First-principles data

Calculations on SbOF3 (space group P212121) (at 600 K) with r2SCAN meta-GGA yield a lattice contribution to the thermal conductivity of 1.1 W m⁻¹ K⁻¹, a kL (no isotope scattering) of 1.1 W m⁻¹ K⁻¹, a lattice thermal conductivity at a grain size of 100 nm of 1.0 W m⁻¹ K⁻¹, a lattice heat diffusivity of 0.37 mm²/s, a constant-volume volumetric heat capacity ρc_v of 2.92 MJ/(m³ K) and a heat-capacity-weighted anharmonic linewidth-to-frequency ratio in percent of 7.5.

With r²SCAN+rVV10, we obtain for tetragonal MgInAlSe4 (space group No. 82) (evaluated at temperature T = 600 K) a lattice contribution to the thermal conductivity of 2.6 W m⁻¹ K⁻¹, a kL (no isotope scattering) of 2.6 W m⁻¹ K⁻¹, a lattice thermal conductivity at a grain size of 100 nm of 1.7 W m⁻¹ K⁻¹, a lattice heat diffusivity of 1.7 mm²/s, a constant-volume volumetric heat capacity ρc_v of 1.51 MJ/(m³ K) and a heat-capacity-weighted anharmonic linewidth-to-frequency ratio in percent of 2.6.

With r²SCAN+rVV10, we obtain for monoclinic RbSn4S8 (space group No. 12) (evaluated at temperature T = 300 K) (remark: metallic, and in good metals electrons carry most of the heat; the lattice part leaves out scattering by electrons, so may be too high) a κ_lat (a axis) of 3.3 W m⁻¹ K⁻¹, a b-axis lattice thermal conductivity of 3.3 W m⁻¹ K⁻¹ and a lattice thermal conductivity κl in the c direction of 1.4 W m⁻¹ K⁻¹.

Calculations on rhombohedral Ni2FeAsO6 (space group No. 146) (evaluated at temperature T = 300 K) with r²SCAN+U yield a κ_lat (a axis) of 15 W m⁻¹ K⁻¹, a b-axis lattice thermal conductivity of 15 W m⁻¹ K⁻¹ and a lattice thermal conductivity κl in the c direction of 15 W m⁻¹ K⁻¹.

Calculations on Ca5FeO6 (space group C2/m) (at 300 K) with r²SCAN+U yield a lattice contribution to the thermal conductivity of 6.4 W m⁻¹ K⁻¹, a kL (no isotope scattering) of 6.4 W m⁻¹ K⁻¹, a lattice thermal conductivity at a grain size of 100 nm of 4.1 W m⁻¹ K⁻¹, a lattice heat diffusivity of 2.4 mm²/s, a constant-volume volumetric heat capacity ρc_v of 2.65 MJ/(m³ K) and a heat-capacity-weighted anharmonic linewidth-to-frequency ratio in percent of 3.0.

Calculations on monoclinic Sr4GeN4 (space group No. 14) (evaluated at temperature T = 600 K) with r2SCAN meta-GGA yield a κ_lat (a axis) of 1.4 W m⁻¹ K⁻¹, a b-axis lattice thermal conductivity of 1.1 W m⁻¹ K⁻¹ and a lattice thermal conductivity κl in the c direction of 1.1 W m⁻¹ K⁻¹.

Calculations on monoclinic Cs2AlP3O10 (space group No. 14) (evaluated at temperature T = 300 K) with r2SCAN meta-GGA yield a lattice contribution to the thermal conductivity of 0.68 W m⁻¹ K⁻¹, a kL (no isotope scattering) of 0.68 W m⁻¹ K⁻¹, a lattice thermal conductivity at a grain size of 100 nm of 0.64 W m⁻¹ K⁻¹, a lattice heat diffusivity of 0.41 mm²/s, a constant-volume volumetric heat capacity ρc_v of 1.67 MJ/(m³ K) and a heat-capacity-weighted anharmonic linewidth-to-frequency ratio in percent of 3.2.

Calculations on orthorhombic LaScSe3 (space group No. 62) (evaluated at temperature T = 300 K) with r²SCAN+rVV10 yield a κ_lat (a axis) of 1.2 W m⁻¹ K⁻¹, a b-axis lattice thermal conductivity of 2.4 W m⁻¹ K⁻¹ and a lattice thermal conductivity κl in the c direction of 1.2 W m⁻¹ K⁻¹.

With r2SCAN meta-GGA, we obtain for defect chalcopyrite HgAl2Se4 (space group I-4) (at 300 K) a κ_lat (a axis) of 2.1 W m⁻¹ K⁻¹, a b-axis lattice thermal conductivity of 2.1 W m⁻¹ K⁻¹ and a lattice thermal conductivity κl in the c direction of 2.0 W m⁻¹ K⁻¹.

With r²SCAN+rVV10, we obtain for zinc-blende InP (space group F-43m) (at 300 K) a lattice contribution to the thermal conductivity of 72 W m⁻¹ K⁻¹, a kL (no isotope scattering) of 72 W m⁻¹ K⁻¹, a lattice thermal conductivity at a grain size of 100 nm of 15 W m⁻¹ K⁻¹, a lattice heat diffusivity of 49 mm²/s, a constant-volume volumetric heat capacity ρc_v of 1.47 MJ/(m³ K) and a heat-capacity-weighted anharmonic linewidth-to-frequency ratio in percent of 0.28. Measurements on it find a thermal conductivity of 68 W/(m K) (zincblende, 298 K).

With r²SCAN+U, we obtain for trigonal CoIrAsO6 (space group No. 163) (evaluated at temperature T = 300 K) a κ_lat (a axis) of 12 W m⁻¹ K⁻¹, a b-axis lattice thermal conductivity of 12 W m⁻¹ K⁻¹ and a lattice thermal conductivity κl in the c direction of 6.5 W m⁻¹ K⁻¹.

With r2SCAN meta-GGA, we obtain for monticellite (CaMgSiO4) (space group Pnma) (at 300 K) a lattice contribution to the thermal conductivity of 6.8 W m⁻¹ K⁻¹, a kL (no isotope scattering) of 7.0 W m⁻¹ K⁻¹, a lattice thermal conductivity at a grain size of 100 nm of 4.9 W m⁻¹ K⁻¹, a lattice heat diffusivity of 2.9 mm²/s, a constant-volume volumetric heat capacity ρc_v of 2.37 MJ/(m³ K) and a heat-capacity-weighted anharmonic linewidth-to-frequency ratio in percent of 1.5. In the lab, it shows a thermal conductivity of 3.18 W/(m K) (monticellite, 298 K).

Calculations on inverse trirutile Cr2TeO6 (evaluated at temperature T = 300 K) with r²SCAN+U yield a lattice contribution to the thermal conductivity of 43 W m⁻¹ K⁻¹, a kL (no isotope scattering) of 44 W m⁻¹ K⁻¹, a lattice thermal conductivity at a grain size of 100 nm of 19 W m⁻¹ K⁻¹, a lattice heat diffusivity of 15 mm²/s, a constant-volume volumetric heat capacity ρc_v of 2.77 MJ/(m³ K) and a heat-capacity-weighted anharmonic linewidth-to-frequency ratio in percent of 0.53.

Calculations on orthorhombic Sr2FeO3 (space group No. 71) (evaluated at temperature T = 300 K) with r²SCAN+U yield a lattice contribution to the thermal conductivity of 6.8 W m⁻¹ K⁻¹, a kL (no isotope scattering) of 6.8 W m⁻¹ K⁻¹, a lattice thermal conductivity at a grain size of 100 nm of 4.7 W m⁻¹ K⁻¹, a lattice heat diffusivity of 2.8 mm²/s, a constant-volume volumetric heat capacity ρc_v of 2.39 MJ/(m³ K) and a heat-capacity-weighted anharmonic linewidth-to-frequency ratio in percent of 2.7.

With r²SCAN+U, we obtain for orthorhombic Ba2FeInO5 (space group No. 74) (evaluated at temperature T = 300 K) a lattice contribution to the thermal conductivity of 2.5 W m⁻¹ K⁻¹, a kL (no isotope scattering) of 2.5 W m⁻¹ K⁻¹, a lattice thermal conductivity at a grain size of 100 nm of 2.0 W m⁻¹ K⁻¹, a lattice heat diffusivity of 1.1 mm²/s, a constant-volume volumetric heat capacity ρc_v of 2.20 MJ/(m³ K) and a heat-capacity-weighted anharmonic linewidth-to-frequency ratio in percent of 3.8.

With r2SCAN meta-GGA, we obtain for tetragonal barium tungstate (evaluated at temperature T = 600 K) a lattice contribution to the thermal conductivity of 1.4 W m⁻¹ K⁻¹, a kL (no isotope scattering) of 1.4 W m⁻¹ K⁻¹, a lattice thermal conductivity at a grain size of 100 nm of 1.2 W m⁻¹ K⁻¹, a lattice heat diffusivity of 0.61 mm²/s, a constant-volume volumetric heat capacity ρc_v of 2.26 MJ/(m³ K) and a heat-capacity-weighted anharmonic linewidth-to-frequency ratio in percent of 5.4.

Calculations on Ba5CrN5 (space group C2/m) (at 600 K) with r²SCAN+rVV10 yield a κ_lat (a axis) of 1.9 W m⁻¹ K⁻¹, a b-axis lattice thermal conductivity of 1.7 W m⁻¹ K⁻¹ and a lattice thermal conductivity κl in the c direction of 0.80 W m⁻¹ K⁻¹.

With r²SCAN+rVV10, we obtain for monoclinic IrSb3S6 (space group No. 11) (evaluated at temperature T = 600 K) a lattice contribution to the thermal conductivity of 1.2 W m⁻¹ K⁻¹, a kL (no isotope scattering) of 1.2 W m⁻¹ K⁻¹, a lattice thermal conductivity at a grain size of 100 nm of 1.1 W m⁻¹ K⁻¹, a lattice heat diffusivity of 0.67 mm²/s, a constant-volume volumetric heat capacity ρc_v of 1.79 MJ/(m³ K) and a heat-capacity-weighted anharmonic linewidth-to-frequency ratio in percent of 6.4.

With r2SCAN meta-GGA, we obtain for cubic ordered In0.25Al0.75P (space group No. 215) (evaluated at temperature T = 300 K) a lattice contribution to the thermal conductivity of 36 W m⁻¹ K⁻¹, a kL (no isotope scattering) of 36 W m⁻¹ K⁻¹, a lattice thermal conductivity at a grain size of 100 nm of 14 W m⁻¹ K⁻¹, a lattice heat diffusivity of 22 mm²/s, a constant-volume volumetric heat capacity ρc_v of 1.61 MJ/(m³ K) and a heat-capacity-weighted anharmonic linewidth-to-frequency ratio in percent of 0.39.

With r²SCAN+U, we obtain for rhombohedral CaNi3(CO3)4 (space group No. 155) (evaluated at temperature T = 600 K) a κ_lat (a axis) of 1.7 W m⁻¹ K⁻¹, a b-axis lattice thermal conductivity of 1.7 W m⁻¹ K⁻¹ and a lattice thermal conductivity κl in the c direction of 1.8 W m⁻¹ K⁻¹.

With r²SCAN+U, we obtain for monoclinic CuMn(PO4)2 (space group No. 11) (evaluated at temperature T = 300 K) a lattice contribution to the thermal conductivity of 3.2 W m⁻¹ K⁻¹, a kL (no isotope scattering) of 3.2 W m⁻¹ K⁻¹, a lattice thermal conductivity at a grain size of 100 nm of 2.6 W m⁻¹ K⁻¹, a lattice heat diffusivity of 1.4 mm²/s, a constant-volume volumetric heat capacity ρc_v of 2.24 MJ/(m³ K) and a heat-capacity-weighted anharmonic linewidth-to-frequency ratio in percent of 2.7.

Calculations on orthorhombic BaAgScSe3 (space group No. 63) (evaluated at temperature T = 300 K) with r²SCAN+rVV10 yield a κ_lat (a axis) of 1.9 W m⁻¹ K⁻¹, a b-axis lattice thermal conductivity of 1.1 W m⁻¹ K⁻¹ and a lattice thermal conductivity κl in the c direction of 1.3 W m⁻¹ K⁻¹.

With r2SCAN meta-GGA, we obtain for BiInIrO6 (space group P-31c) (at 300 K) a κ_lat (a axis) of 1.8 W m⁻¹ K⁻¹, a b-axis lattice thermal conductivity of 1.8 W m⁻¹ K⁻¹ and a lattice thermal conductivity κl in the c direction of 1.8 W m⁻¹ K⁻¹.

Calculations on orthorhombic BaSr2TiO5 (space group No. 71) (evaluated at temperature T = 300 K) with r2SCAN meta-GGA yield a κ_lat (a axis) of 4.7 W m⁻¹ K⁻¹, a b-axis lattice thermal conductivity of 3.0 W m⁻¹ K⁻¹ and a lattice thermal conductivity κl in the c direction of 2.5 W m⁻¹ K⁻¹.

With r²SCAN+U, we obtain for MnAlO(PO4) (space group P21/c) (at 300 K) a lattice contribution to the thermal conductivity of 5.1 W m⁻¹ K⁻¹, a kL (no isotope scattering) of 5.1 W m⁻¹ K⁻¹, a lattice thermal conductivity at a grain size of 100 nm of 3.5 W m⁻¹ K⁻¹, a lattice heat diffusivity of 2.5 mm²/s, a constant-volume volumetric heat capacity ρc_v of 2.07 MJ/(m³ K) and a heat-capacity-weighted anharmonic linewidth-to-frequency ratio in percent of 1.8.

Calculations on hexagonal CuRhO2 (space group No. 194) (evaluated at temperature T = 600 K) with r2SCAN meta-GGA yield a κ_lat (a axis) of 33 W m⁻¹ K⁻¹, a b-axis lattice thermal conductivity of 33 W m⁻¹ K⁻¹ and a lattice thermal conductivity κl in the c direction of 35 W m⁻¹ K⁻¹.

With r2SCAN meta-GGA, we obtain for orthorhombic perovskite SZO (space group No. 62) (evaluated at temperature T = 300 K) a κ_lat (a axis) of 3.8 W m⁻¹ K⁻¹, a b-axis lattice thermal conductivity of 4.0 W m⁻¹ K⁻¹ and a lattice thermal conductivity κl in the c direction of 3.7 W m⁻¹ K⁻¹. In experiments on it, the thermal conductivity is 0.0226 W/(cm K) (ceramic, 298.2 K, 88% dense).

With r2SCAN meta-GGA, we obtain for monoclinic AuSbO4 (space group No. 9) (evaluated at temperature T = 300 K) a κ_lat (a axis) of 8.6 W m⁻¹ K⁻¹, a b-axis lattice thermal conductivity of 7.0 W m⁻¹ K⁻¹ and a lattice thermal conductivity κl in the c direction of 14 W m⁻¹ K⁻¹.

Calculations on NaBa2AgO4 (space group P4/mmm) (at 300 K) with r2SCAN meta-GGA yield a lattice contribution to the thermal conductivity of 4.4 W m⁻¹ K⁻¹, a kL (no isotope scattering) of 4.5 W m⁻¹ K⁻¹, a lattice thermal conductivity at a grain size of 100 nm of 3.4 W m⁻¹ K⁻¹, a lattice heat diffusivity of 2.1 mm²/s, a constant-volume volumetric heat capacity ρc_v of 2.15 MJ/(m³ K) and a heat-capacity-weighted anharmonic linewidth-to-frequency ratio in percent of 2.7.

With r2SCAN meta-GGA, we obtain for Mg2PdO4 (space group Imma) (at 600 K) a lattice contribution to the thermal conductivity of 17 W m⁻¹ K⁻¹, a kL (no isotope scattering) of 17 W m⁻¹ K⁻¹, a lattice thermal conductivity at a grain size of 100 nm of 10 W m⁻¹ K⁻¹, a lattice heat diffusivity of 4.8 mm²/s, a constant-volume volumetric heat capacity ρc_v of 3.48 MJ/(m³ K) and a heat-capacity-weighted anharmonic linewidth-to-frequency ratio in percent of 1.5.

With r2SCAN meta-GGA, we obtain for triclinic CrV3Se6 (space group No. 2) (evaluated at temperature T = 300 K) a κ_lat (a axis) of 2.0 W m⁻¹ K⁻¹, a b-axis lattice thermal conductivity of 1.9 W m⁻¹ K⁻¹ and a lattice thermal conductivity κl in the c direction of 1.8 W m⁻¹ K⁻¹.

Calculations on CaSiP2 (space group P41212) (at 300 K) with r2SCAN meta-GGA yield a lattice contribution to the thermal conductivity of 2.0 W m⁻¹ K⁻¹, a kL (no isotope scattering) of 2.0 W m⁻¹ K⁻¹, a lattice thermal conductivity at a grain size of 100 nm of 1.5 W m⁻¹ K⁻¹, a lattice heat diffusivity of 1.2 mm²/s, a constant-volume volumetric heat capacity ρc_v of 1.68 MJ/(m³ K) and a heat-capacity-weighted anharmonic linewidth-to-frequency ratio in percent of 1.5.